Q: What does DFT (r2SCAN) give for orthorhombic ZnZr2O (No. 63)?
A: The formation energy is -1.49 eV per atom.

Q: What does HSE06+D3(BJ) give for orthorhombic CH3SiNO (No. 62)?
A: The lowest optical phonon at the zone centre (negative if imaginary) is 45.52 cm⁻¹.

Task: estimate the DFT (r2SCAN) result for tetragonal Ir4FeSr2Ge3 (No. 115) (under uniaxial strain of -1.5% in the [110] direction).
Answer: net magnetic moment 0.37 μB per atom

Task: estimate the AM05 result for rhombohedral In2YKI6 (No. 146) (remark: doubtful: it includes the strain energy of another functional's geometry).
Answer: formation energy -1.09 eV per atom

Q: What does r²SCAN+rVV10 give for triclinic C10HgMn2O10 (No. 2) (at 4.5 gigapascals)?
A: The hole mass (harmonic mean over directions) is 2.715 m_e.

Q: What does MACE-MPA-0 (machine-learned potential) give for cubic Co4IrTa (No. 216)?
A: The longitudinal speed of sound in a polycrystal is 5.290 km/s, the transverse speed of sound in a polycrystal is 2.749 km/s and the elastic Debye temperature is 395.2 K.

Q: What does MACE-MPA-0 (machine-learned potential) give for tetragonal Ag4NiPt5 (No. 123)?
A: The volume is 15.9 Å³ per atom.

Q: What does DFT (r2SCAN) give for orthorhombic CoCu2I4 (No. 42)?
A: The volume is 30.8 Å³ per atom.

Q: What does vdW-DF3-opt2 give for orthorhombic Pd3Se2 (No. 63)?
A: The volume is 17.2 Å³ per atom.

Q: What does DFT (r2SCAN) give for orthorhombic Sn2InNi4Sb (No. 25)?
A: The density is 9.064 g/cm³, the mean distance to the nearest neighbour is 2.578 Å, the lattice constant a is 3.415 Å, the lattice constant b is 3.982 Å, the lattice constant c is 9.550 Å and the mean distance from the Ni site to its 9 nearest neighbours is 2.653 Å.

Task: estimate the MACE-MPA-0 (machine-learned potential) result for tetragonal Hf2InRbO6 (No. 123).
Answer: shear modulus (Hill average) 68.55 GPa, Young's modulus (Hill average) 174.1 GPa, elastic constant C11 249.4 GPa, elastic constant C12 74.38 GPa, elastic constant C13 45.96 GPa and elastic constant C33 302.8 GPa

Q: What does DFT-PBEsol give for monoclinic Ni10Mn (No. 12)?
A: The shortest distance from Mn to its first shell of neighbours is 2.460 Å and the longest distance from Mn to its first shell of neighbours is 2.471 Å.

Task: estimate the DFT-PBEsol result for Ta2Se3 (P21/m) (+1.5% uniaxial strain along [100]).
Answer: volume 19.5 Å³ per atom

Q: What does rVV10 give for monoclinic C6H8N2O2 (No. 14)?
A: The formation energy is -0.17 eV per atom.

Task: estimate the hybrid DFT (HSE06) result for monoclinic Ni2CoWMoSi4 (No. 5) (C2 chemical order, 100% hetero-pairs).
Answer: calculated band gap 0.00 eV

Q: What does BEEF-vdW give for AgCu (P4/mmm) (-1% uniaxial strain along [100])?
A: The density of states within about 0.2 eV of the Fermi level is 0.296 states/eV per atom, the energy relative to the unstrained cell is 0.304 meV/atom and the uniaxial stress, positive in tension is -0.624 GPa.

Q: What does PBE+U give for monoclinic VK5O5 (No. 15)?
A: The lattice constant a is 6.880 Å, the lattice constant b is 11.36 Å, the lattice constant c is 10.85 Å and the β of the conventional cell is 107.0 °.

Q: What does EAM (force field) give for tetragonal Ni2CoFe (No. 139)?
A: The shear modulus (Hill average) is 63.85 GPa, the Young's modulus (Hill average) is 169.2 GPa, the elastic constant C11 is 199.9 GPa, the elastic constant C12 is 141.5 GPa, the elastic constant C13 is 143.8 GPa and the elastic constant C33 is 194.2 GPa.

Q: What does hybrid DFT (HSE06) give for monoclinic CrCu2Ag2Te4 (No. 12)?
A: The net magnetic moment is 0.30 μB per atom.

Q: What does BEEF-vdW give for tetragonal Co8Nb (No. 139) (at the lattice parameters of NbRu8)?
A: The net magnetic moment is 1.26 μB per atom.

Task: estimate the DFT (r2SCAN) result for CoPdSi2 (Pmc21).
Answer: density 7.061 g/cm³, mean distance to the nearest neighbour 2.299 Å, lattice constant a 3.246 Å, lattice constant b 6.019 Å, lattice constant c 5.333 Å and mean distance from the Co site to its 10 nearest neighbours 2.503 Å

Task: estimate the DFT (r2SCAN) result for SnAsO4F (C2/m).
Answer: formation energy -1.72 eV per atom

Task: estimate the WC result for GaBSi4As2 (I-4).
Answer: density of states within about 0.2 eV of the Fermi level 0.037 states/eV per atom

Task: estimate the hybrid DFT (HSE06) result for cubic V2LaRbO6 (No. 225).
Answer: calculated band gap 0.00 eV

Q: What does MS0 give for Ir2AgZn5 (I4/mmm)?
A: The calculated band gap is 0.00 eV.

Q: What does hybrid DFT (HSE06) give for triclinic Sn2Ag5 (No. 2)?
A: The density of states within about 0.2 eV of the Fermi level is 0.250 states/eV per atom.

Task: estimate the hybrid DFT (HSE06) result for triclinic Tl4Ag4S6TeSe (No. 1) (under uniaxial strain of +2.4% in the [001] direction).
Answer: calculated band gap 0.26 eV

Q: What does SG4 give for monoclinic Cd5ZnBe2S8 (No. 5)?
A: The calculated smallest direct gap is 1.802 eV.

Task: estimate the DFT (LDA) result for monoclinic ordered Sn2.5Si0.5C2 (No. 8).
Answer: calculated band gap 0.00 eV

Task: estimate the MACE-MPA-0 (machine-learned potential) result for tetragonal Ca2Cs2PAs (No. 99).
Answer: lowest optical phonon at the zone centre (negative if imaginary) 48.83 cm⁻¹

Q: What does DFT (r2SCAN) give for alpha-TeVO4?
A: The shortest distance from V to its first shell of neighbours is 1.709 Å and the longest distance from V to its first shell of neighbours is 2.071 Å.

Task: estimate the SevenNet-l3i5 (machine-learned potential) result for cubic VCuO3 (No. 204) ((001) in-plane biaxial strain of -3%).
Answer: energy relative to the unstrained cell 14.47 meV/atom and mean in-plane stress, positive in tension -9.598 GPa